Relaxed structures from a DFT study of these cases:
- C on O's site with added H near the interface of amorphous Al2O3 on amorphous InGaZn4O7
- C on O's site near the interface of amorphous Al2O3 on amorphous InGaZn4O7

They can include metastable forms and reference structures, such as a clean host or a free molecule. Learned potentials proposed many of the starting structures, and made any amorphous part.

A periodic cell (Al52CGa11In11O154Zn44, charge +4), relaxed in r2SCAN:
273
Lattice="11 0 0 0 11 0 0 0 25.5228" pbc="T T T"
O 2.195 0.296 0.124
Zn 0.539 1.309 0.051
Al 3.625 1.332 0.094
Zn 3.631 4.328 0.088
O 5.637 3.986 0.179
Al 10.662 4.618 0.305
O 8.561 7.662 0.254
Zn 10.604 7.913 0.346
Zn 5.107 8.665 0.357
Ga 6.675 0.546 0.491
In 7.346 5.728 0.454
O 7.013 9.761 0.585
O 3.23 8.761 0.725
Zn 8.654 2.369 1.403
O 3.049 5.628 1.421
O 6.046 7.168 1.424
O 4.01 1.91 1.741
O 10.473 1.673 1.793
In 7.793 8.492 2.028
O 6.919 1.43 2.122
O 7.784 4.143 2.101
O 10.79 4.6 2.137
O 0.725 7.696 2.127
In 5.726 3.256 2.291
Zn 4.478 6.553 2.406
Zn 1.371 5.856 2.455
Zn 2.315 8.87 2.458
Zn 10.884 0.024 2.693
O 9.463 9.675 2.871
Ga 3.072 0.952 3.058
Zn 0.406 2.841 3.109
O 1.744 10.629 3.085
O 4.926 4.946 3.42
O 8.697 6.959 3.435
In 9.101 4.868 3.545
O 3.645 7.895 3.595
Zn 10.486 8.037 3.555
O 4.494 0.016 3.795
O 2.188 2.436 3.795
O 6.869 9.092 3.774
Zn 6.3 0.794 3.857
Zn 4.957 9.107 4.283
O 5.514 2.579 4.416
O 1.961 5.47 4.371
Ga 8.896 10.369 4.548
O 10.299 3.462 4.686
In 3.454 3.82 4.682
O 10.454 0.393 4.755
Ga 7.715 7.832 4.876
Zn 5.614 5.738 5.017
O 0.694 8.266 5.037
Zn 2.463 7.341 5.099
O 7.655 0.526 5.228
Zn 1.012 10.267 5.327
O 7.838 4.649 5.608
O 9.617 5.918 5.698
O 8.976 8.893 5.652
Zn 4.383 0.417 5.76
In 0.573 4.805 5.788
Zn 9.595 1.754 5.943
O 6.513 7.043 5.918
O 2.546 0.21 6.106
O 5.271 9.677 6.098
O 4.682 4.52 6.208
In 6.399 3.068 6.332
C 8.705 5.256 6.353
O 1.953 3.534 6.667
O 3.313 7.766 6.772
In 10.58 8.066 6.934
Zn 6.769 10.745 6.893
Zn 1.675 1.591 7.012
O 5.439 1.352 7.107
O 8.246 2.333 7.28
Zn 5.381 8.165 7.307
O 0.752 6.197 7.367
O 0.847 9.657 7.363
O 10.838 1.478 7.525
Zn 2.824 9.581 7.465
O 8.745 5.228 7.623
Zn 4.625 4.974 8.107
Zn 2.52 6.797 8.221
O 6.292 3.989 8.357
O 6.821 9.561 8.414
Zn 9.816 2.677 8.611
Ga 1.907 3.785 8.551
O 5.415 6.711 8.578
Zn 4.221 1.145 8.656
Zn 0.124 10.867 8.671
Zn 10.482 5.824 8.842
O 2.529 2.089 8.916
Zn 7.01 2.268 8.913
Zn 7.103 5.633 8.936
In 8.592 8.527 8.897
O 3.921 10.246 8.903
O 3.025 5.07 9.182
O 0.184 3.999 9.273
O 9.545 10.265 9.687
O 2.356 7.77 9.813
O 5.682 1.355 9.967
O 8.633 2.198 10.127
Zn 5.81 10.19 10.086
O 7.629 7.03 10.167
O 10.503 6.955 10.347
O 1.233 10.946 10.261
Zn 5.553 7.3 10.411
In 2.912 9.6 10.711
Ga 8.631 0.415 10.855
In 2.131 1.668 11.059
Ga 1.157 7.248 11.082
Zn 3.48 5.063 11.324
O 4.842 8.853 11.264
O 6.533 3.84 11.379
Zn 0.329 4.419 11.369
Zn 10.822 9.984 11.408
O 7.192 10.517 11.41
Ga 5.342 2.381 11.454
O 3.674 3.146 11.489
Ga 8.296 3.458 11.495
O 9.456 4.834 11.657
Zn 8.926 6.981 11.677
O 3.526 0.308 11.826
O 4.968 6.145 11.928
O 1.698 5.712 12.021
O 1.224 8.806 12.034
O 0.699 2.704 12.139
O 9.888 0.486 12.158
O 9.394 8.688 12.553
Zn 6.413 5.278 12.838
O 8.397 2.455 13.036
Zn 4.756 7.844 13.017
Zn 7.749 9.626 13.035
O 5.593 1.587 13.183
Ga 10.221 1.984 13.21
Al 4.098 0.484 13.461
O 8.011 6.251 13.514
Zn 9.67 5.303 13.723
Zn 10.985 8.583 13.662
O 3.001 7.5 13.834
Al 1.979 6.049 14.012
Zn 4.305 3.221 14.14
O 0.172 6.652 14.129
O 6.39 8.343 14.078
Ga 7.019 2.318 14.246
Zn 1.597 2.688 14.167
O 2.732 4.41 14.194
O 3.175 1.623 14.319
O 10.455 3.709 14.338
O 4.227 9.927 14.337
O 0.262 1.235 14.446
O 6.194 4.042 14.356
O 7.206 10.687 14.611
O 1.224 9.581 14.824
Al 7.605 7.305 14.938
Al 2.844 8.866 14.936
Al 5.8 9.762 15.255
Al 0.374 10.96 15.57
O 7.778 1.873 15.849
O 9.121 7.795 15.776
O 1.735 5.988 15.898
Al 8.125 0.166 16.022
O 4.322 5.701 15.984
Al 0.098 6.728 15.987
O 9.704 10.401 15.951
Al 10.715 3.76 16.079
Al 2.911 4.473 16.125
Al 5.878 4.779 16.077
O 4.591 3.244 16.17
O 1.459 3.256 16.228
O 6.829 6.37 16.185
O 5.318 0.151 16.547
O 10.057 5.397 16.522
O 3.182 8.368 16.582
O 6.418 8.899 16.682
O 7.358 4.154 17.018
Al 9.733 8.946 16.972
O 0.894 0.502 17.078
Al 4.827 1.776 17.122
O 0.327 8.167 17.062
O 9.833 2.861 17.244
Al 3.54 6.511 17.411
Al 1.59 1.985 17.501
Al 8.545 5.349 17.531
Al 7.937 2.536 17.574
O 7.723 0.002 17.76
Al 6.438 7.453 17.778
Al 1.912 8.631 17.823
O 3.262 1.541 17.927
O 3.03 4.755 17.895
Al 6.07 10.233 17.968
O 6.145 2.319 18.237
O 5.054 6.523 18.412
O 7.803 6.606 18.544
O 2.439 7.193 18.632
O 9.473 9.424 18.668
O 2.208 10.018 18.836
O 1.08 2.931 18.904
O 8.782 1.9 19.122
Al 10.195 3.066 19.101
O 9.18 4.574 19.092
O 5.955 8.807 19.057
Al 8.931 0.134 19.25
Al 3.297 0.341 19.227
O 5.054 0.11 19.306
Al 2.465 4.161 19.418
Al 5.717 3.121 19.727
O 3.906 3.138 20.085
O 6.451 4.707 20.076
O 1.145 5.271 20.075
Al 8.188 5.622 20.137
Al 5.191 5.951 20.078
Al 9.995 8.504 20.065
O 0.719 8.392 20.154
O 10.671 0.234 20.277
Al 2.018 6.947 20.325
Al 1.183 10.128 20.407
O 9.321 7 20.473
Al 5.01 8.684 20.552
O 7.738 10.811 20.575
O 3.575 5.623 20.661
O 2.432 0.443 20.784
Al 6.078 0.356 20.802
O 10.544 3.017 20.963
O 3.282 8.379 20.974
O 5.853 2.064 21.145
O 5.822 7.199 21.191
Al 0.583 4.347 21.431
Al 10.749 1.411 21.675
O 9.512 9.187 21.666
O 5.299 10.013 21.666
Al 4.192 2.629 21.817
O 8.375 5.539 22.02
O 2.187 3.752 22.099
O 1.808 6.634 22.144
Al 9.01 7.29 22.19
Al 8.381 10.482 22.238
O 0.972 10.045 22.356
O 9.25 1.105 22.549
Al 3.284 5.363 22.495
Al 2.354 0.311 22.569
Al 2.921 8.124 22.715
O 3.942 1.165 22.798
O 4.675 4.072 22.796
O 1.06 1.586 23.012
O 10.802 4.82 22.979
Al 5.93 7.269 23.039
O 7.626 7.908 23.039
O 6.843 0.326 23.067
O 4.16 6.893 23.201
Al 8.977 4.556 23.299
O 10.392 7.503 23.321
Al 10.603 9.328 23.347
O 7.561 3.368 23.37
Al 5.075 10.612 23.382
O 3.258 9.874 23.517
Al 7.919 1.656 23.554
Al 0.77 6.375 23.631
Al 1.669 3.264 23.801
Al 6.035 4.187 23.886
O 8.954 9.933 23.924
O 2.342 5.125 24.13
O 6.449 5.868 24.086
O 5.773 8.89 24.102
O 1.871 7.914 24.189
Al 7.695 8.875 24.549
O 3.034 2.727 24.814
Al 2.12 9.577 25.01
O 5.059 0.426 25.125
O 0.409 3.194 25.124
O 9.04 4.745 25.104
O 0.29 9.612 25.081
O 8.051 1.528 25.294
O 0.39 6.153 25.433
Zn 2.602 6.779 25.506

A periodic cell (Al52CGa11In11O154Zn44, charge +6), relaxed in r2SCAN:
273
Lattice="11 0 0 0 11 0 0 0 25.5228" pbc="T T T"
Al 3.655 1.369 -0.002
O 2.217 0.336 0.061
Zn 0.6 1.39 0.071
O 5.468 3.8 0.103
Zn 3.539 4.314 0.069
O 8.621 7.794 0.226
Al 10.615 4.564 0.302
O 0.371 9.577 0.259
Ga 6.725 0.544 0.39
Zn 5.22 8.803 0.462
In 7.588 5.902 0.636
Zn 10.61 7.804 0.576
O 7.107 9.786 0.648
O 3.322 8.789 0.75
Zn 8.731 2.287 1.339
O 3.131 5.759 1.266
O 6.069 7.324 1.536
O 10.476 1.42 1.75
O 4.003 1.848 1.696
Zn 10.917 10.468 1.936
O 6.904 1.411 2.022
O 7.804 3.943 1.956
In 5.763 3.222 2.132
O 10.864 4.381 2.095
Zn 1.392 5.737 2.198
In 7.828 8.472 2.18
Zn 4.545 6.486 2.372
O 0.821 7.573 2.369
Zn 2.401 8.745 2.478
O 8.602 6.557 2.571
Ga 3.002 0.889 2.919
O 9.648 9.286 3.049
O 1.672 10.565 2.983
Zn 0.343 2.59 3.099
O 4.96 4.807 3.327
In 9.065 4.744 3.446
Zn 6.101 0.585 3.498
O 3.899 7.888 3.626
O 2.195 2.333 3.816
Zn 10.571 7.654 3.827
O 7.125 9.914 3.828
O 4.313 10.855 3.791
O 2.019 5.498 4.277
Zn 5.175 9.101 4.373
Ga 8.87 10.286 4.394
O 5.439 2.239 4.475
In 3.413 3.873 4.601
O 10.236 0.44 4.684
O 10.325 3.376 4.663
Zn 5.933 5.652 4.815
Zn 2.579 7.309 4.913
Zn 1.038 10.461 4.89
O 7.635 4.543 5.094
O 9.9 6.209 5.054
O 0.898 8.474 5.156
Zn 4.324 0.81 5.539
In 0.496 4.88 5.606
O 6.88 7.006 5.836
Zn 9.748 1.878 5.864
O 4.776 4.532 6.053
Ga 8.384 5.974 6.141
O 2.498 0.166 6.161
In 6.485 3.087 6.152
O 5.323 9.588 6.218
O 8.54 9.894 6.3
O 1.966 3.632 6.54
O 3.025 7.875 6.774
Zn 1.771 1.722 6.998
C 9.439 9.267 6.995
O 5.462 1.326 7.105
O 8.194 2.139 7.107
Zn 3.572 9.725 7.14
In 0.935 8.034 7.238
O 10.619 9.789 7.168
Zn 6.614 10.729 7.205
Zn 6.099 8.04 7.266
O 0.742 5.976 7.414
O 10.89 1.74 7.487
O 9.197 8.129 7.501
O 8.761 5.243 7.811
Zn 4.662 4.822 7.948
O 6.326 3.942 8.268
Zn 9.671 3.011 8.389
Ga 1.811 4.109 8.374
O 5.327 6.733 8.54
Zn 3.357 7.03 8.51
O 6.791 9.409 8.596
Zn 10.957 0.27 8.671
Zn 4.206 1.346 8.662
Zn 7.013 2.22 8.787
Zn 10.301 5.868 8.773
O 2.561 2.357 8.858
O 3.943 10.417 8.896
Zn 7.175 5.519 8.993
O 3.144 5.158 9.1
O 0.147 4.074 9.252
O 1.883 8.101 9.256
In 8.439 8.707 9.729
O 9.538 10.463 9.692
O 5.731 1.388 9.99
O 1.175 0.135 10.147
O 8.608 2.293 10.07
O 10.197 7.28 10.071
Zn 5.645 10.238 10.144
O 7.476 6.921 10.335
Zn 5.526 7.241 10.459
In 2.784 9.726 10.561
Ga 0.921 7.394 10.732
Ga 8.546 0.555 10.863
In 2.156 1.849 10.968
O 4.619 8.802 11.146
O 7.319 10.225 11.22
O 6.544 3.993 11.311
Zn 0.326 4.424 11.258
Zn 3.39 5.156 11.265
Ga 5.376 2.522 11.412
Ga 8.302 3.573 11.441
Zn 10.876 10.243 11.441
O 3.702 3.259 11.51
O 1.577 5.866 11.486
O 3.48 0.373 11.716
O 9.483 4.936 11.66
Zn 8.856 6.854 11.818
O 1.172 8.86 11.811
O 4.882 6.178 11.987
O 0.637 2.731 12.089
O 9.717 0.504 12.249
O 9.378 8.633 12.48
Zn 6.365 5.336 12.865
O 8.359 2.572 12.987
Zn 4.685 7.918 13.003
O 5.64 1.589 13.064
Zn 7.793 9.627 13.076
Ga 10.174 2.062 13.217
Al 4.097 0.561 13.347
Zn 0.031 8.533 13.542
O 7.991 6.231 13.601
Zn 9.688 5.338 13.831
O 2.954 7.591 13.859
O 6.349 8.361 14.05
Zn 4.236 3.343 14.079
O 3.174 1.732 14.162
Ga 6.979 2.359 14.212
Zn 1.552 2.733 14.159
O 2.63 4.5 14.193
O 0.239 6.663 14.201
O 6.106 4.06 14.337
Al 2.053 6.167 14.325
O 4.209 10.014 14.256
O 0.251 1.256 14.383
O 10.443 3.714 14.362
O 7.172 10.7 14.574
O 1.164 9.635 14.69
Al 2.806 9.01 14.912
Al 7.537 7.341 14.989
Al 5.748 9.803 15.249
Al 0.319 10.979 15.509
O 7.737 1.9 15.807
O 9.079 7.802 15.8
O 9.654 10.431 15.908
Al 8.075 0.193 16.002
O 4.241 5.687 16.008
Al 10.698 3.762 16.109
Al 5.829 4.795 16.087
O 1.733 6.048 16.099
Al 0.061 6.772 16.068
O 1.442 3.248 16.246
O 4.513 3.24 16.157
Al 2.917 4.387 16.224
O 6.725 6.395 16.188
O 5.291 0.168 16.533
O 10.027 5.407 16.52
O 3.141 8.527 16.543
O 6.386 8.913 16.667
O 0.897 0.488 17.006
O 7.332 4.17 16.975
Al 9.692 8.999 16.96
Al 4.79 1.782 17.134
O 0.3 8.25 17.051
O 9.799 2.853 17.24
Al 1.553 1.961 17.53
Al 8.506 5.358 17.537
Al 3.465 6.453 17.475
Al 7.903 2.548 17.564
O 7.69 0.026 17.739
Al 6.369 7.464 17.794
Al 1.906 8.703 17.804
O 3.233 1.551 17.952
O 3.022 4.712 17.977
Al 6.04 10.242 17.974
O 6.111 2.359 18.221
O 5.002 6.515 18.441
O 7.753 6.616 18.534
O 2.408 7.256 18.629
O 9.436 9.445 18.658
O 2.175 10.068 18.846
O 1.037 2.922 18.921
O 8.745 1.909 19.119
Al 10.155 3.077 19.112
O 9.126 4.575 19.075
O 5.895 8.809 19.066
O 5.053 0.146 19.302
Al 8.901 0.147 19.253
Al 3.291 0.362 19.268
Al 2.435 4.151 19.516
Al 5.696 3.125 19.739
Al 9.956 8.478 20.024
O 3.898 3.13 20.146
O 6.414 4.72 20.077
O 1.098 5.322 20.063
Al 8.132 5.611 20.137
Al 5.149 5.958 20.124
O 0.679 8.413 20.155
O 10.669 0.26 20.289
Al 1.98 6.986 20.336
Al 1.167 10.144 20.406
O 9.282 6.979 20.467
Al 4.971 8.68 20.59
O 7.713 10.805 20.563
O 3.52 5.643 20.679
O 2.438 0.416 20.826
Al 6.065 0.359 20.815
O 10.488 3.079 20.955
O 3.237 8.397 20.991
O 5.879 2.075 21.163
O 5.742 7.195 21.28
Al 0.495 4.437 21.429
O 9.477 9.196 21.605
Al 10.718 1.472 21.653
O 5.265 10.03 21.671
Al 4.256 2.651 21.876
O 8.292 5.538 22.025
O 2.101 3.818 22.063
O 1.766 6.694 22.178
Al 8.949 7.241 22.187
Al 8.375 10.515 22.23
O 1.001 9.964 22.396
O 9.205 1.152 22.486
Al 3.206 5.385 22.5
Al 2.358 0.321 22.608
Al 2.785 8.226 22.729
O 3.942 1.196 22.844
O 4.653 4.148 22.819
O 1.038 1.581 22.95
O 10.739 4.859 22.984
O 7.621 7.954 23.05
O 6.857 0.304 23.066
Al 10.544 9.231 23.113
Al 5.914 7.315 23.156
Al 8.926 4.573 23.317
O 4.073 6.98 23.341
O 10.361 7.474 23.283
O 7.498 3.412 23.377
Al 5.074 10.576 23.404
Al 7.885 1.707 23.5
O 3.246 9.889 23.551
Al 1.587 3.273 23.738
Al 0.754 6.385 23.733
O 9.086 9.95 23.897
Al 6.006 4.261 23.974
O 2.271 5.162 24.115
O 5.796 8.934 24.152
O 6.412 5.942 24.285
O 1.755 8 24.259
Al 7.796 8.913 24.581
O 2.914 2.737 24.79
O 0.309 3.175 25.023
O 5.078 0.41 25.105
O 9.017 4.764 25.092
O 8.107 1.503 25.215
Zn 3.104 6.893 25.196
Al 2.108 9.578 25.156
O 0.336 6.114 25.512

A periodic cell (Al52CGa11In11O154Zn44, charge +6), relaxed in r2SCAN:
273
Lattice="11 0 0 0 11 0 0 0 25.5228" pbc="T T T"
O 2.208 0.303 0.053
Zn 0.58 1.335 0.104
O 5.504 3.836 0.116
Zn 3.542 4.275 0.084
O 8.594 7.68 0.195
Al 10.603 4.519 0.312
O 0.379 9.537 0.318
Ga 6.698 0.479 0.476
In 7.509 5.789 0.542
Zn 5.231 8.73 0.45
Zn 10.597 7.758 0.584
O 7.109 9.714 0.613
O 3.334 8.742 0.736
O 3.097 5.724 1.255
Zn 8.7 2.238 1.395
O 6.088 7.172 1.464
O 3.994 1.852 1.664
O 10.461 1.381 1.805
O 7.783 3.96 1.967
Zn 10.902 10.422 1.992
O 6.894 1.365 2.104
O 10.848 4.346 2.114
In 7.825 8.367 2.125
In 5.739 3.179 2.154
Zn 1.381 5.712 2.226
Zn 4.528 6.447 2.341
O 0.793 7.55 2.365
Zn 2.381 8.679 2.441
O 8.828 6.642 2.712
Ga 3.061 0.88 2.932
O 1.718 10.529 3.009
Zn 0.397 2.596 3.056
O 9.581 9.429 3.111
O 4.956 4.8 3.308
In 9.059 4.713 3.461
O 3.849 7.837 3.593
O 6.89 9.557 3.625
Zn 6.267 0.622 3.745
O 2.194 2.299 3.799
Zn 10.467 7.609 3.768
O 4.376 10.914 3.823
O 2.016 5.369 4.261
Zn 5.117 9.068 4.323
Ga 8.48 10.067 4.44
O 5.336 2.357 4.509
In 3.48 3.789 4.618
O 10.252 3.166 4.654
Zn 5.883 5.703 4.779
Zn 2.623 7.144 4.907
Zn 1.467 10.188 4.913
O 7.63 4.626 5.126
O 9.969 6.1 5.074
O 0.968 8.293 5.162
O 7.833 0.599 5.251
O 10.486 10.677 5.543
Zn 4.384 0.799 5.6
In 0.486 4.697 5.562
O 6.812 7.156 5.636
Zn 9.465 1.782 5.88
Ga 8.345 6.182 5.999
O 9.032 9.084 6.031
O 4.778 4.622 6.068
O 2.592 0.117 6.24
In 6.495 3.164 6.185
O 5.343 9.712 6.161
C 10.084 9.751 6.328
O 1.986 3.534 6.522
O 3.142 7.818 6.758
Zn 6.794 10.917 6.922
Zn 1.734 1.654 7.014
O 5.49 1.459 7.139
In 1.068 7.835 7.236
Zn 6.165 8.164 7.17
Zn 3.673 9.677 7.199
O 8.258 2.439 7.317
O 10.846 1.552 7.436
O 0.785 5.793 7.405
O 10.704 9.479 7.441
O 8.642 6.262 7.793
Zn 4.708 4.901 7.952
Ga 1.827 4.147 8.332
O 6.413 4.131 8.296
O 7.023 9.56 8.348
O 5.413 6.892 8.537
Zn 9.809 2.75 8.556
Zn 3.482 7.089 8.573
Zn 0.074 0.121 8.677
Zn 4.217 1.385 8.662
Zn 10.251 5.773 8.705
O 2.54 2.373 8.874
Zn 7.001 2.383 8.871
O 4.028 10.432 8.928
Zn 7.172 5.748 8.956
O 3.181 5.182 9.078
O 0.117 4.046 9.231
O 1.971 8.112 9.239
In 8.545 8.714 9.53
O 9.606 10.472 9.754
O 10.262 7.342 9.879
O 5.73 1.462 9.998
Zn 5.722 10.275 10.054
O 1.223 0.129 10.195
O 8.624 2.288 10.163
O 7.512 7.072 10.386
Zn 5.58 7.323 10.51
In 2.833 9.751 10.601
Ga 0.93 7.415 10.667
Ga 8.556 0.539 10.886
In 2.169 1.875 10.983
Zn 3.398 5.186 11.244
O 4.661 8.863 11.174
O 7.319 10.218 11.175
Zn 0.315 4.434 11.259
O 6.544 4.001 11.361
O 1.567 5.868 11.395
Ga 5.371 2.538 11.45
Ga 8.307 3.612 11.482
Zn 10.876 10.235 11.48
O 3.7 3.294 11.557
O 9.479 5.002 11.63
O 3.501 0.415 11.737
Zn 8.832 6.92 11.846
O 1.194 8.844 11.794
O 4.888 6.207 11.977
O 0.608 2.732 12.071
O 9.692 0.481 12.309
O 9.43 8.64 12.508
Zn 6.357 5.357 12.883
O 8.378 2.624 13.033
Zn 4.689 7.939 13.013
Zn 7.811 9.631 13.048
O 5.649 1.601 13.095
Ga 10.172 2.058 13.229
Al 4.108 0.573 13.37
Zn 0.087 8.512 13.544
O 8.001 6.231 13.617
Zn 9.71 5.353 13.831
O 2.967 7.593 13.883
O 6.363 8.356 14.045
Zn 4.23 3.353 14.072
O 3.173 1.736 14.184
Ga 6.984 2.384 14.232
Zn 1.549 2.74 14.171
O 2.621 4.497 14.218
O 0.271 6.656 14.231
O 6.095 4.074 14.349
O 4.22 10.014 14.26
O 0.254 1.268 14.401
O 10.473 3.731 14.366
Al 2.087 6.17 14.39
O 7.187 10.685 14.569
O 1.185 9.648 14.687
Al 2.82 9.021 14.929
Al 7.538 7.339 15.003
Al 5.765 9.794 15.242
Al 0.322 10.976 15.512
O 7.73 1.888 15.82
O 9.079 7.784 15.823
O 9.658 10.423 15.907
Al 8.078 0.183 16.001
O 4.226 5.669 16.012
Al 10.702 3.755 16.118
Al 5.822 4.789 16.095
Al 0.063 6.767 16.09
O 4.517 3.224 16.167
Al 2.931 4.345 16.247
O 1.745 6.054 16.152
O 6.708 6.388 16.187
O 1.443 3.235 16.266
O 5.298 0.154 16.53
O 10.035 5.397 16.539
O 3.143 8.532 16.557
O 6.385 8.895 16.662
O 0.891 0.47 17.018
O 7.329 4.159 16.974
Al 9.692 8.995 16.963
Al 4.792 1.762 17.139
O 0.302 8.253 17.055
O 9.797 2.841 17.241
Al 1.548 1.941 17.543
Al 8.507 5.34 17.542
Al 3.435 6.429 17.476
Al 7.9 2.539 17.57
O 7.689 10.998 17.738
Al 6.354 7.442 17.79
Al 1.905 8.695 17.812
O 3.231 1.528 17.952
O 3.024 4.683 17.996
Al 6.036 10.221 17.969
O 6.112 2.339 18.228
O 4.983 6.495 18.434
O 7.732 6.586 18.536
O 2.394 7.241 18.636
O 9.432 9.426 18.663
O 1.032 2.894 18.938
O 2.169 10.054 18.86
O 8.742 1.883 19.116
Al 10.15 3.05 19.117
O 9.114 4.546 19.078
O 5.882 8.788 19.059
O 5.049 0.124 19.302
Al 8.893 0.123 19.255
Al 3.287 0.349 19.278
Al 2.433 4.128 19.535
Al 5.685 3.089 19.751
Al 9.943 8.45 20.024
O 6.396 4.688 20.079
O 1.079 5.293 20.067
Al 8.114 5.578 20.133
Al 5.129 5.925 20.109
O 3.885 3.083 20.15
O 0.666 8.388 20.161
O 10.663 0.237 20.303
Al 1.957 6.961 20.337
Al 1.16 10.121 20.414
O 9.261 6.952 20.461
Al 4.952 8.653 20.58
O 7.712 10.781 20.57
O 3.503 5.598 20.672
Al 6.059 0.323 20.817
O 2.437 0.392 20.841
O 10.466 3.045 20.965
O 3.222 8.364 20.994
O 5.864 2.034 21.173
O 5.721 7.163 21.26
Al 0.483 4.398 21.431
O 9.473 9.169 21.601
Al 10.704 1.441 21.669
O 5.254 9.996 21.67
Al 4.234 2.599 21.878
O 8.3 5.482 22.015
O 2.088 3.779 22.059
O 1.75 6.658 22.179
Al 8.938 7.189 22.181
Al 8.372 10.477 22.237
O 0.999 9.925 22.399
O 9.202 1.112 22.524
Al 3.189 5.346 22.496
Al 2.35 0.283 22.622
Al 2.768 8.192 22.731
O 4.629 4.098 22.809
O 3.938 1.152 22.868
O 1.03 1.547 22.96
O 10.736 4.799 22.997
O 7.608 7.924 23.019
O 6.857 0.247 23.081
Al 5.896 7.28 23.121
Al 10.539 9.18 23.095
Al 8.921 4.503 23.301
O 4.054 6.938 23.33
O 10.35 7.424 23.27
O 7.487 3.346 23.375
Al 5.074 10.528 23.414
Al 7.874 1.643 23.548
O 3.238 9.848 23.559
Al 1.578 3.239 23.747
Al 0.74 6.339 23.735
Al 5.99 4.206 23.939
O 9.095 9.891 23.906
O 2.255 5.125 24.111
O 5.779 8.876 24.135
O 6.411 5.887 24.191
O 1.73 7.968 24.262
Al 7.789 8.857 24.564
O 2.932 2.713 24.774
O 5.078 0.363 25.125
O 0.321 3.127 25.059
O 9.007 4.687 25.083
Zn 3.087 6.847 25.181
Al 2.102 9.539 25.164
O 8.061 1.46 25.272
Al 3.648 1.33 25.501
O 0.312 6.069 25.509
